According to LAK on r2SCAN geometries, an O atom (bonded to 4 In; 2.88 Å from the defect) at interstitial H (charge -1; as H on metal; nearest metals In at 1.7 Å, In at 1.8 Å, In at 2.7 Å, Zn at 3.4 Å and Zn at 3.6 Å) in amorphous In-Zn-O with In:Zn = 5:1 (remark: such values missed their lab check; a learned potential made the glass; usually not the lowest form at this charge) has a nuclear quadrupole coupling constant C_Q of ¹⁷O of 1.83 MHz.
At the HSE06 ΔSCF on r2SCAN+rVV10 geometries level, a W atom (in C12H30N4W; bonded to 4 N, and to 2 O of the surface) of reacted W(NtBu)2(NMe2)2 (turned into C12H31N4OW (with OH from the slab, on Hf and O)) on monoclinic HfO₂(1̄11) hydroxylated to 2.3 bridged and 2.3 terminal OH groups/nm² (coverage = 0.57/nm2) (remark: not checked against measurements; other products may be lower; less sure for a transition metal in a compound) shows a core-level W 4f7/2 binding-energy shift (relative to W bonded to 4 N in gaseous W(NtBu)2(NMe2)2) of 0.39 eV.
At the DFT-r2SCAN level, a Zn atom (bonded to 4 O; 3.78 Å from the defect) at an O vacancy with one H 3.4 Å away (charge -1; as H on metal; the missing O was bonded to 1 Ga and 2 Zn; the metals nearest to the vacant site are Zn at 1.6 Å, Zn at 1.7 Å, Zn at 2.1 Å, Zn at 2.2 Å and Zn at 3.3 Å) in amorphous phase of In-Ga-Zn-O with 1:1:4 cation stoichiometry (remark: such values missed their lab check; a learned potential made the glass; it may ionize in a larger cell; metals trap two of the electrons, and in HSE06 such forms are almost never as stable as charge +1; includes a lasting rearrangement of the glass) shows a zinc-67 quadrupolar coupling C_Q of -21.7 MHz and an asymmetry η_Q of the quadrupole coupling tensor of 0.58.
According to r2SCAN with HSE06 band edges, Mg on Al's site in rhombohedral LaAlO3 (R-3c) (with the pure elements as reservoirs) (remark: not checked against measurements) has a formation energy with the Fermi level at midgap of 1.91 eV and a ground-state defect charge for E_F − E_V = E_g/2 of -1 e.
At the r2SCAN+rVV10 with HSE06 band edges level, O on S's site in stibnite Sb2S3 (Pnma) (on the 4c site with 3 Sb neighbours at a mean 2.63 Å, in the growth that favours it most, with chemical potentials relative to the elements of -2.11 eV for O and -0.2 eV for S) (remark: a lower state may be missing; not checked against measurements) shows a formation energy at the VBM for charge state +2 of 0.79 eV, a formation energy at the VBM for charge state 0 of 0.69 eV, a formation energy at the VBM for charge state -2 of 3.86 eV and a formation energy with the Fermi level at midgap of 0.69 eV.
At the harmonic transition-state theory on RPBE//rev-vdW-DF2 level, the reaction Ru(CH2CHCH2)2(cod)* → Ru(CH2CHCH2)(CH2CHCH)(cod)* + H* on Ru(0001) precovered with 1.9 CH2CHCH2 per nm² (1.59 nm² cell, cod: 1,5-cyclooctadiene) (remark: may be too fast, as any rise to the separated fragments isn't counted; the reactant is unbound in this method, so this means little) shows a log₁₀ of the forward rate constant k_f (s⁻¹) at 200 °C of 9.5, a log₁₀ of the forward rate constant k_f (s⁻¹) at 300 °C of 10.1 and a log₁₀ of the forward rate constant k_f (s⁻¹) at 400 °C of 10.5.
According to DFT-PBEsol, the band of the O-H stretch of OH bonded to Si (one mode per cell) at the reacting site after the step O-H* + MoCl5 → O-MoCl4* + HCl on SiO₂(101) (α-cristobalite, 4.9 single silanols/nm²) (cell area 1.6 nm²) (remark: such values missed their lab check in r2SCAN+rVV10; the product may have lower forms) has a ν̃_harm of 3711 1/cm.
According to DFT-HSE06, Ir on Zr's site in monoclinic ZrO2 (P21/c) (charge +2, spin 3/2, about C1 symmetry, nucleus: O with 1 Ir at 1.94 Å and 3 Zr at 2.29 to 2.67 Å, 1.94 Å from the atom with the most spin) has a ¹⁷O principal hyperfine coupling constant (smallest in magnitude) of 6.94 MHz, an oxygen-17 hyperfine interaction tensor eigenvalue with the middle absolute value of -8.31 MHz, a largest-magnitude principal value of the ¹⁷O hyperfine tensor of -19.1 MHz and a core-polarization contribution to the ¹⁷O isotropic hyperfine coupling constant of 10.5 MHz.
According to DFT-PBEsol, NbOI₂-type TaOClI monolayer, Cl above / I below (nonpolar reference, fully relaxed) (remark: not checked against measurements; it has no polar well) has an E − E_polar of 0.0 meV per 8-atom cell.
At the PBE0-D3(BJ)//ωB97X-D3(BJ) level, the gas-phase dissociation TePhCl → TeCl + Ph (remark: not checked against measurements) shows a dissociation energy at 0 K of 2.67 eV.
According to PBE0-D3(BJ) on r2SCAN+rVV10 geometries, the reaction Ge-Se + HCl → Ge-Cl + H-Se of one molecule with one Ge-Se bond in amorphous GeSe2 (at one 2.4 Å bond picked for a low product, with the attacked Ge bonded to 4 Se, and the leaving Se to 2 Ge at an angle of 79° to the bond) (remark: the same calculation in r2SCAN+rVV10 missed its lab check on reaction energies; a learned potential made the glass) has a reaction energy relative to the gas-phase molecule and the pristine glass (negative = exothermic) of -0.29 eV.
According to RPBE//rev-vdW-DF2, the Al(C₂H₅)₃Cl* + Cu* → Al(C₂H₅)₂Cl* + Cu(C₂H₅)* step on Al/Cu-terminated θ-phase CuAl₂(101) (remark: only an estimate, as no saddle converged) has an activation barrier with respect to the separately adsorbed reactants of 0.46 eV.